Simulation summary

Compound  Case  Functional  Remark  O 1s binding energy relative to the average for oxygen in the defect-free film [eV]
a-InGaZnO4 (low density, 5.53 g/cc)  O atom (of a hydroxyl; neighbours Ga at 1.93 Å (which has 4 O), In at 2.22 Å (5 O); H at 0.974 Å; 0.97 Å from the defect) at interstitial H (charge -1; as a hydroxyl; nearest metals In at 2.6 Å, Ga at 2.6 Å, Ga at 3.1 Å, In at 3.3 Å and Ga at 3.4 Å)  LAK ΔSCF on r2SCAN geometries  a learned potential made the glass; metals trap two of the electrons, and in HSE06 such forms are almost never as stable as charge +1; without the cell's charged background, about 0.2 eV higher per unit of positive charge  2.23